According to PBEsol, an Au atom occupying a Mo lattice site in MoP [P3m1] (1-in-18 replacement) has a density of states within about 0.4 eV of the Fermi level of 0.377 states/eV per atom.